First-principles data

Q: What does WC give for Be4SbAsN6 (Cm)?
A: The electron band mass is 0.40 m₀.

Q: What does HSE06 give for the (0001) facet of MoPt3Ni3 (P6_3/m) (film thickness 6.4 Å)?
A: The density of states within about 0.2 eV of the Fermi energy is 0.565 states/eV per atom.

Task: estimate the r2SCAN+D3(BJ) result for a free-standing 2D crystal of AsP5 (Cm) (3L).
Answer: calculated energy gap 0.53 eV

Task: estimate the optB86b-vdW result for the neutral Fe(Nb) defect in Nb2FeB2 (P4/mbm) (30 atoms per supercell).
Answer: density of states within about 0.4 eV of the Fermi energy 0.531 states/eV per atom, spin polarization near the Fermi level 15.64 %, net spin magnetisation per cell 12.8 Bohr magnetons and highest spin magnetic moment among all atomic sites 2.171 Bohr magnetons

Task: estimate the PBEsol+SOC result for MgTaRh2 (P4/mmm).
Answer: density of states within about 0.2 eV of the Fermi energy 0.745 states/eV per atom, mean Fermi speed 3.744 10⁵ m/s, VRH shear modulus G 55.74 GPa, polycrystalline Young's modulus (Hill) 146.4 GPa, elastic tensor component C11 186.7 GPa and elastic tensor component C12 90.65 GPa

Task: estimate the PBEsol result for BC2V6 (R-3).
Answer: volume per atom 10.7 Å^3/atom

Q: What does optB88-vdW give for a neutral I vacancy (1-fold site) in MnI4 (P-1) (30-atom cell)?
A: The net spin magnetisation per cell is 19.02 Bohr magnetons and the highest spin magnetic moment among all atomic sites is 3.726 Bohr magnetons.

Q: What does r2SCAN give for BaGaAlS4 (P4/nbm)?
A: The K0 is 35 GPa.

Q: What does PBEsol+D3(BJ) give for the Cd(Ca) defect (14-fold site) in Ca9Sn3O2 (P-3m1) (1 of 18 replaced) (remark: doubtful: it includes the strain energy of another functional's geometry)?
A: The substitution energy E_sub is 2.07 eV.

Q: What does r2SCAN give for the neutral V(Ti) defect (site 2 of 5) in Ti12PtIn3 (P4/mmm) (32 atoms per supercell)?
A: The mean radial shift ⟨Δr⟩ of the defect's first neighbours (negative if inward) is 0.058 Å and the maximum host-atom displacement is 0.231 Å.

Q: What does r2SCAN give for the Sn(Al) defect (site 1 of 5) in Ti3Ru8Al5 (I4mm) (1 of 10 replaced)?
A: The density of states within about 0.4 eV of the Fermi energy is 0.623 states/eV per atom.

Q: What does PBEsol give for the neutral V(Sb) defect in Zr2Ni4GaSb (P-3m1) (32 atoms per supercell)?
A: The density of states within about 0.4 eV of the Fermi energy is 0.604 states/eV per atom.

Task: estimate the PBEsol+DMFT result for the neutral Br(I) defect in Mn2Cl2BrI (Cm) (24 atoms per supercell).
Answer: largest persistent d-electron local moment in the paramagnet 4.880 Bohr magnetons and maximum short-time (τ = 0) d-shell moment 4.891 Bohr magnetons

Q: What does PBEsol give for the Mg(Ti) defect (site 1 of 2) in Ti4CrAlC2 (P-6m2) (6.25% Mg-doped)?
A: The density of states within about 0.4 eV of the Fermi energy is 0.604 states/eV per atom, the spin polarization near the Fermi level is 13.09 %, the net spin magnetisation per cell is 7.438 Bohr magnetons and the highest spin magnetic moment among all atomic sites is 2.212 Bohr magnetons.

Task: estimate the HSE06 result for the (100) facet of Rb2CrCl4 (I4/mmm) (film thickness 9.9 Å) (remark: doubtful).
Answer: electron affinity χ 2.92 eV

Q: What does PET-OMat-S (machine-learned potential) give for the (100) facet of CuMoO4-III (film thickness 9.3 Å) (remark: not the ground state)?
A: The surface formation energy is 1.95 J m-2.

Task: estimate the LDA result for the (10-10) facet of Mn5Rh (P-62m) (film thickness 3.8 Å) (remark: doubtful: the cells may differ in a second way, such as a distortion that only some of them made, so their differences needn't come from the stated change).
Answer: net magnetization 2.59 μB per atom

Task: estimate the rVV10 result for the I(Br) defect (1-fold site) in NbOBr3 (P-42_1m) (1 of 24 replaced).
Answer: calculated largest energy gap near the Fermi level 1.514 eV and calculated energy gap between occupied and unoccupied states 1.514 eV

Q: What does LDA give for the (110) facet of Cs2NaTiCl6 (Fm-3m) (film thickness 10.9 Å)?
A: The vacuum work function is 3.90 eV.

Q: What does r2SCAN+D3(BJ) give for the (11-20) facet of Nb3PdS6 (R-3) (film thickness 8.7 Å)?
A: The density of states within about 0.2 eV of the Fermi energy is 0.365 states/eV per atom.

Task: estimate the SOGGA result for the Hg(Ga) defect in CaZn3Ga (I4mm) (1 of 5 replaced) (remark: doubtful: it includes the strain energy of another functional's geometry).
Answer: substitution energy E_sub 0.26 eV

Q: What does r2SCAN50 give for the neutral Zr(Ba) defect in Ba2ZrTiO6 (Fm-3m) (30 atoms per supercell)?
A: The net spin magnetisation per cell is 2 Bohr magnetons and the highest spin magnetic moment among all atomic sites is 0.779 Bohr magnetons.

Q: What does PBEsol give for the neutral Sb(Sn) defect in MnSn2SbO8 (Cmmm) (pure-element reservoirs, 24-atom supercell)?
A: The formation enthalpy is 1.23 eV.

Q: What does r2SCAN+SOC give for the (110) surface of Au3InSb2 (I4/mmm) (5.6 Å film)?
A: The vacuum work function is 4.53 eV.

Q: What does HSE12 give for a free-standing 2D crystal of HfSnPtS6?
A: The ionization potential is 7.40 eV.

Q: What does HSE06 give for La3MnGaS7 (P63) (remark: not the ground state)?
A: The calculated energy gap is 2.72 eV.

Task: estimate the PBEsol result for CuAl2-type FeGe2.
Answer: formation energy -0.16 eV atom⁻¹

Q: What does HSE06 give for the Mo(Ga) defect in tetragonal AgGaS2 (1 of 10 replaced)?
A: The cell length a is 5.761 Å, the cell parameter along the c axis is 10.54 Å, the ⟨dNN⟩ (dopant site, 4-fold coordination) is 2.320 Å and the relative change in volume per atom is 0.401 %.

Q: What does HISS give for Y2Cu2GeSn (P3m1)?
A: The density of states within about 0.2 eV of the Fermi energy is 0.096 states/eV per atom.

Q: What does DD-RSH-CAM give for As substituting for O in HgO (P3221) (1 in 12)?
A: The calculated largest energy gap near the Fermi level is 1.698 eV, the calculated energy gap between occupied and unoccupied states is 1.698 eV, the net spin magnetisation per cell is 1 Bohr magnetons and the highest spin magnetic moment among all atomic sites is 0.331 Bohr magnetons.
Experimentally, undoped HgO (Pnma) has a band gap of 2.15 eV (300 K).

Q: What does HSE06 give for the Ag(Sn) defect (3-fold site) in Sn3O4 (P2_1/c) (1 of 12 replaced) (remark: doubtful: it includes the strain energy of another functional's geometry)?
A: The substitution energy E_sub is 3.77 eV.

Task: estimate the PBEsol result for the neutral La(Ba) defect in BaLaO (P4/nmm) (pure-element reservoirs, 24-atom supercell) (remark: doubtful: it relaxed to a cell whose proportions differ from the given one's by over 8%).
Answer: formation enthalpy 0.75 eV